{"formula": "rhombohedral RuFrCl6", "sg": "No. 148", "xc": "r²SCAN", "remark": "not the ground state", "polycrystalline transverse sound velocity [km/s]": 1.121, "θD from the mean sound velocity [K]": 120.5}
{"formula": "monoclinic AlGaInN3", "sg": "No. 8", "xc": "PBEsol", "polycrystalline transverse sound velocity [km/s]": 3.932, "θD from the mean sound velocity [K]": 565.8}
{"formula": "Mg2BeHgZn2Te3S3", "sg": "P1", "xc": "PET-OMAD-S (machine-learned potential)", "polycrystalline transverse sound velocity [km/s]": 2.063, "θD from the mean sound velocity [K]": 237.2}
{"formula": "orthorhombic LuCN2F", "sg": "No. 63", "xc": "r²SCAN", "polycrystalline transverse sound velocity [km/s]": 2.937, "θD from the mean sound velocity [K]": 433.1}
{"formula": "triclinic GaPSSe3", "sg": "No. 1", "xc": "PBEsol", "polycrystalline transverse sound velocity [km/s]": 1.880, "θD from the mean sound velocity [K]": 213.1}
{"formula": "monoclinic ordered Na0.5Li0.5AgSrS2", "sg": "No. 8", "xc": "PET-OMat-S (machine-learned potential)", "polycrystalline transverse sound velocity [km/s]": 2.532, "θD from the mean sound velocity [K]": 296.4}
{"formula": "monoclinic ordered Cd0.75Hg0.25S0.25Se0.25Te0.5", "sg": "No. 8", "xc": "Stillinger-Weber (force field)", "polycrystalline transverse sound velocity [km/s]": 1.908, "θD from the mean sound velocity [K]": 204.2}
{"formula": "monoclinic Nb2Sr2O7", "sg": "No. 12", "xc": "r²SCAN", "polycrystalline transverse sound velocity [km/s]": 2.346, "θD from the mean sound velocity [K]": 301.3}
{"formula": "orthorhombic Al4FeMn3Y2C2", "sg": "No. 69", "xc": "PET-OMat-S (machine-learned potential)", "polycrystalline transverse sound velocity [km/s]": 4.345, "θD from the mean sound velocity [K]": 591.6}
{"formula": "La3YGePTe2", "sg": "Pm", "xc": "PET-OMat-S (machine-learned potential)", "polycrystalline transverse sound velocity [km/s]": 2.378, "θD from the mean sound velocity [K]": 252.0}
{"formula": "monoclinic ordered LiTlS0.5Se1.5", "sg": "No. 5", "xc": "HSEsol", "polycrystalline transverse sound velocity [km/s]": 1.586, "θD from the mean sound velocity [K]": 179.8}
{"formula": "orthorhombic Zn3Ir6Mo2Cr", "sg": "No. 65", "xc": "MACE-MPA-0 (machine-learned potential)", "polycrystalline transverse sound velocity [km/s]": 2.757, "θD from the mean sound velocity [K]": 378.1}
{"formula": "monoclinic ZnCuIr2", "sg": "No. 12", "xc": "PBEsol", "polycrystalline transverse sound velocity [km/s]": 2.432, "θD from the mean sound velocity [K]": 342.8}
{"formula": "tetragonal ordered AlP0.2As0.8", "sg": "No. 119", "xc": "rev-vdW-DF2", "polycrystalline transverse sound velocity [km/s]": 3.523, "θD from the mean sound velocity [K]": 409.9}
{"formula": "NaLi2P", "sg": "Fm-3m", "xc": "PBEsol", "polycrystalline transverse sound velocity [km/s]": 3.955, "θD from the mean sound velocity [K]": 528.2}
{"formula": "Sr2Hf3O8", "sg": "C2/m", "xc": "PBEsol", "polycrystalline transverse sound velocity [km/s]": 2.644, "θD from the mean sound velocity [K]": 357.6}
{"formula": "orthorhombic BaSe3", "sg": "No. 63", "xc": "r²SCAN", "polycrystalline transverse sound velocity [km/s]": 1.372, "θD from the mean sound velocity [K]": 140.7}
{"formula": "B2Al2P3As", "sg": "P3m1", "xc": "PBEsol", "polycrystalline transverse sound velocity [km/s]": 4.708, "θD from the mean sound velocity [K]": 611.5}
{"formula": "Mg2ZnPb3Se3Te3", "sg": "P31m", "xc": "PBEsol", "polycrystalline transverse sound velocity [km/s]": 1.513, "θD from the mean sound velocity [K]": 162.7}
{"formula": "HfSc2Cu3Al6", "sg": "C2/m", "xc": "PET-MAD-S 1.6 (machine-learned potential)", "polycrystalline transverse sound velocity [km/s]": 3.495, "θD from the mean sound velocity [K]": 457.7}
{"formula": "orthorhombic B5N4As", "sg": "No. 44", "xc": "GFN1-xTB (tight binding)", "polycrystalline transverse sound velocity [km/s]": 7.665, "θD from the mean sound velocity [K]": 1298}
{"formula": "tetragonal ordered Sr0.5Ca0.5O", "sg": "No. 141", "xc": "PBEsol", "polycrystalline transverse sound velocity [km/s]": 3.926, "θD from the mean sound velocity [K]": 522.6}
{"formula": "monoclinic ordered Cd0.25Hg0.5Zn0.25Te0.75S0.25", "sg": "No. 6", "xc": "Stillinger-Weber (force field)", "polycrystalline transverse sound velocity [km/s]": 1.560, "θD from the mean sound velocity [K]": 168.3}
{"formula": "MgZnCd3Te5", "sg": "P1", "xc": "PBEsol", "polycrystalline transverse sound velocity [km/s]": 1.664, "θD from the mean sound velocity [K]": 174.0, "directional harmonic mean hole mass ⟨1/mh*⟩⁻¹ [m₀]": 0.206}
{"formula": "monoclinic ordered Sr2Se0.5S2.5", "sg": "No. 8", "xc": "PBEsol", "polycrystalline transverse sound velocity [km/s]": 2.193, "θD from the mean sound velocity [K]": 249.7}
{"formula": "orthorhombic Zn3Hg2CdS6", "sg": "No. 25", "xc": "PBEsol", "polycrystalline transverse sound velocity [km/s]": 2.028, "θD from the mean sound velocity [K]": 242.3}
{"formula": "SrSF", "sg": "C2/m", "xc": "SOGGA", "polycrystalline transverse sound velocity [km/s]": 2.720, "θD from the mean sound velocity [K]": 338.7}
{"formula": "orthorhombic Ni2Co4Li3Ge3", "sg": "No. 44", "xc": "PET-OMat-S (machine-learned potential)", "polycrystalline transverse sound velocity [km/s]": 3.281, "θD from the mean sound velocity [K]": 487.4}
{"formula": "monoclinic Cu6Pt3NiCo2", "sg": "No. 12", "xc": "EAM (force field)", "polycrystalline transverse sound velocity [km/s]": 1.934, "θD from the mean sound velocity [K]": 281.9}
{"formula": "tetragonal ordered CuAl0.5In0.5Se2", "sg": "No. 82", "xc": "r²SCAN", "polycrystalline transverse sound velocity [km/s]": 2.252, "θD from the mean sound velocity [K]": 263.9}
{"formula": "Ca3ZnO4", "sg": "Cmmm", "xc": "optB88-vdW", "polycrystalline transverse sound velocity [km/s]": 3.829, "θD from the mean sound velocity [K]": 542.6}
{"formula": "Ga4AlSb5", "sg": "I-4", "xc": "LDA", "polycrystalline transverse sound velocity [km/s]": 2.502, "θD from the mean sound velocity [K]": 272.7}